{"formula": "NbPt2Cu", "sg": "P4/mmm", "xc": "r2SCAN meta-GGA", "unscreened plasma frequency [eV]": 6.07, "root-mean-square Fermi velocity [×10⁵ m/s]": 5.81, "λ × ρ0 [×10⁻¹⁶ Ω m²]": 8.32, "min. plasma freq. [eV]": 5.30, "highest plasma frequency ωp in any direction [eV]": 6.42, "ρ0λ along the best axis [×10⁻¹⁶ Ω m²]": 7.47}
{"formula": "TiTa2VC4", "sg": "P2/m", "xc": "r2SCAN meta-GGA", "unscreened plasma frequency [eV]": 3.74, "root-mean-square Fermi velocity [×10⁵ m/s]": 4.29, "λ × ρ0 [×10⁻¹⁶ Ω m²]": 16.4, "min. plasma freq. [eV]": 3.30, "highest plasma frequency ωp in any direction [eV]": 4.16, "ρ0λ along the best axis [×10⁻¹⁶ Ω m²]": 13.2}
{"formula": "Zr5Mn4Fe", "sg": "P4/mmm, tetragonal", "xc": "r2SCAN meta-GGA", "unscreened plasma frequency [eV]": 4.73, "root-mean-square Fermi velocity [×10⁵ m/s]": 4.11, "λ × ρ0 [×10⁻¹⁶ Ω m²]": 9.69, "min. plasma freq. [eV]": 3.63, "highest plasma frequency ωp in any direction [eV]": 5.20, "ρ0λ along the best axis [×10⁻¹⁶ Ω m²]": 7.93}
{"formula": "RhAuZn2", "sg": "I4/mmm, tetragonal", "xc": "r2SCAN meta-GGA", "unscreened plasma frequency [eV]": 6.73, "root-mean-square Fermi velocity [×10⁵ m/s]": 10.5, "λ × ρ0 [×10⁻¹⁶ Ω m²]": 11.5, "min. plasma freq. [eV]": 5.77, "highest plasma frequency ωp in any direction [eV]": 8.32, "ρ0λ along the best axis [×10⁻¹⁶ Ω m²]": 7.49}